A H interstitial defect in 4H-silicon carbide (4H polytype, charge -1, no free-carrier scattering, averaged over directions) was studied in PBEsol (partly with r2SCAN force constants) + T-matrix and Boltzmann transport (remark: the same calculation in r2SCAN missed its lab check on dopants that give free carriers; the defect's scattering is probably a little low), where its lattice thermal conductivity at 300 K (1e17 defects/cm³) equals 425 W/(m K), its lattice thermal conductivity at 300 K (1e18 defects/cm³) equals 421 W/(m K), its lattice thermal conductivity at 300 K (1e19 defects/cm³) equals 390 W/(m K), its lattice thermal conductivity at 300 K (1e20 defects/cm³) equals 274 W/(m K) and its lattice thermal conductivity at 300 K (1e21 defects/cm³) equals 132 W/(m K).
The reaction C7H5O2* + H* → C6H6 + CO2* at a full inhibitor layer of benzoic acid (bound by PhCOOH + NH2* → C7H5O2* + NH3; 4.3 per nm²) on a-Si₃N₄ with an areal density of 4.3 per nm² for NH₂ and 4.3 per nm² for NH (1.16 nm² cell) was studied in transition-state theory on optB88-vdW//r2SCAN+rVV10 (remark: r2SCAN+rVV10 missed its lab check on layers' densities and losses; its edge-sharing tetrahedra may be unusually reactive; one patch of a glass that a learned potential made; the loss may only thin the layer; the slab has a lower form; with estimated vibrations), where its log10 of the net rate per site in s⁻¹, ignoring competing reactions (150 °C) equals -29.8, its log10 of the net rate per site in s⁻¹, ignoring competing reactions (250 °C) equals -21.5, its log10 of the net rate per site in s⁻¹, ignoring competing reactions (350 °C) equals -15.8 and its log10 of the net rate per site in s⁻¹, ignoring competing reactions (450 °C) equals -11.8.